First-principles data

[PBEsol on rescaled r2SCAN geometries] WSi2 in #139, migration of the S interstitial (remark: not checked against measurements): migration barrier for diffusion in three dimensions (without zero-point energy) = 1.96 eV, migration barrier for diffusion in three dimensions (with zero-point energy from r2SCAN) = 1.92 eV
[RPBE on rescaled r2SCAN geometries] TaSi2 in #180, migration of the C interstitial (remark: not checked against measurements): migration barrier for diffusion in three dimensions (without zero-point energy) = 0.72 eV, migration barrier for diffusion in three dimensions (with zero-point energy from r2SCAN) = 0.68 eV
[RPBE on rescaled r2SCAN geometries] NbC in #225, migration of the F interstitial, host C pushed off its site and replaced by F in the relaxed initial state (remark: not checked against measurements): migration barrier for diffusion in three dimensions (without zero-point energy) = 2.14 eV, migration barrier for diffusion in three dimensions (with zero-point energy from r2SCAN) = 2.15 eV
[RPBE on rescaled r2SCAN geometries] Mo3Si in #223, migration of the C interstitial (remark: not checked against measurements): migration barrier for diffusion in three dimensions (without zero-point energy) = 0.30 eV, migration barrier for diffusion in three dimensions (with zero-point energy from r2SCAN) = 0.27 eV
[r2SCAN+rVV10 on rescaled r2SCAN geometries] Zr in #194, migration of the B interstitial (remark: the same calculation in r2SCAN missed its lab check on diffusivities): migration barrier for diffusion in three dimensions (without zero-point energy) = 1.63 eV, migration barrier for diffusion in three dimensions (with zero-point energy from r2SCAN) = 1.60 eV
[DFT-r2SCAN] RuO2 in #136, migration of the N interstitial, host O pushed off its site and replaced by N in the relaxed initial state (remark: not checked against measurements; run without spin, though r2SCAN would give the crystal moments): migration barrier for diffusion in three dimensions (without zero-point energy) = 1.38 eV, migration barrier for diffusion in three dimensions (with zero-point energy) = 1.34 eV
[PBEsol on rescaled r2SCAN geometries] AlTi2C in #194, migration of the N interstitial (remark: not checked against measurements; reaching this path from the most stable site may cost more): migration barrier for diffusion in three dimensions (without zero-point energy) = 3.36 eV, migration barrier for diffusion in three dimensions (with zero-point energy from r2SCAN) = 3.32 eV
[DFT-r2SCAN] Al in Fm-3m, Br migration by the interstitial mechanism (remark: not checked against measurements; the small cell strains the interstitial, raising its energy; the small cell strains the saddle, raising its energy; the barrier differs much at the rougher settings that chose the path): migration barrier for diffusion in three dimensions (without zero-point energy) = 0.37 eV, migration barrier for diffusion in three dimensions (with zero-point energy) = 0.35 eV
[RPBE on rescaled r2SCAN geometries] NbSi2 in #180, migration of the C interstitial (remark: not checked against measurements): migration barrier for diffusion in three dimensions (without zero-point energy) = 0.99 eV, migration barrier for diffusion in three dimensions (with zero-point energy from r2SCAN) = 0.97 eV
[RPBE on rescaled r2SCAN geometries] Ti2N in #136, migration of the Ar interstitial (remark: not checked against measurements; in at least one functional the barrier is too small to resolve): migration barrier for diffusion in three dimensions (without zero-point energy) = 2.30 eV, migration barrier for diffusion in three dimensions (with zero-point energy from r2SCAN) = 2.28 eV
[RPBE on rescaled r2SCAN geometries] OsAl in Pm-3m, He migration by the interstitial mechanism (remark: not checked against measurements): migration barrier for diffusion in three dimensions (without zero-point energy) = 0.65 eV, migration barrier for diffusion in three dimensions (with zero-point energy from r2SCAN) = 0.65 eV
[PBEsol on rescaled r2SCAN geometries] Hf in #194, migration of the C interstitial (remark: the same calculation in r2SCAN missed its lab check on diffusivities): migration barrier for diffusion in three dimensions (without zero-point energy) = 2.75 eV, migration barrier for diffusion in three dimensions (with zero-point energy from r2SCAN) = 2.72 eV
[r2SCAN+rVV10 on rescaled r2SCAN geometries] PtAl2 in Fm-3m, Ar migration by the interstitial mechanism, at rest Ar takes a site of Pt and pushes that atom out (remark: not checked against measurements; the lowest interstitial has a host atom off its site, which may take a high barrier to reach; in the undisturbed crystal it would dissolve less, bind to vacancies much more strongly and perhaps move faster; the saddle has a very soft mode, so its vibrations are rough; reaching this path from the most stable site may cost more): migration barrier for diffusion in three dimensions (with zero-point energy from r2SCAN) = 1.73 eV
[PBEsol on rescaled r2SCAN geometries] CoSi in #198, migration of the I interstitial, host Si pushed off its site and replaced by I in the relaxed initial state (remark: not checked against measurements; the small cell strains the interstitial, raising its energy; the small cell strains the saddle, raising its energy): migration barrier for diffusion in three dimensions (without zero-point energy) = 2.64 eV, migration barrier for diffusion in three dimensions (with zero-point energy from r2SCAN) = 2.64 eV
[PBEsol on rescaled r2SCAN geometries] IrSi in #62, migration of the S interstitial, path involves Si kick-out, forming S_Si (remark: not checked against measurements): migration barrier for diffusion in three dimensions (without zero-point energy) = 1.68 eV, migration barrier for diffusion in three dimensions (with zero-point energy from r2SCAN) = 1.64 eV
[PBEsol on rescaled r2SCAN geometries] Al3Ru2 in #139, migration of the C interstitial (remark: not checked against measurements): migration barrier for diffusion in three dimensions (without zero-point energy) = 1.96 eV, migration barrier for diffusion in three dimensions (with zero-point energy from r2SCAN) = 1.92 eV
[PBEsol on rescaled r2SCAN geometries] AlTiN2 in #141, migration of the S interstitial, host N pushed off its site and replaced by S in the relaxed initial state (remark: not checked against measurements; the small cell strains the interstitial, raising its energy; the small cell strains the saddle, raising its energy; a lower path may have been missed): migration barrier for diffusion in three dimensions (without zero-point energy) = 3.50 eV, migration barrier for diffusion in three dimensions (with zero-point energy from r2SCAN) = 3.49 eV